Simulation summary

Within sX-LDA, HP3-SiS2 (+0.8% isotropic strain within the (100) plane) is found to have a computed minimum direct energy gap of 3.923 eV.